Calculated properties

1. AgGaV2O6 (P4/mmm): PBEsol formation energy -1.66 eV/atom